Computed values

With PBEsol+DMFT, we obtain for Fe14CoNi in I4/mmm a long-time d-shell moment in the paramagnet (maximum over sites) of 1.862 μ_B and a max. instantaneous d moment of 2.380 μ_B.
Calculations on FeCoNi in Amm2 with PBEsol+DMFT yield a long-time d-shell moment in the paramagnet (maximum over sites) of 2.000 μ_B and a max. instantaneous d moment of 2.458 μ_B.